Simulation summary

Compound  Symmetry  Functional  Average volume per atom [A^3/atom]
Ba2ZnCl6  P21/c  r2SCAN+rVV10  25.7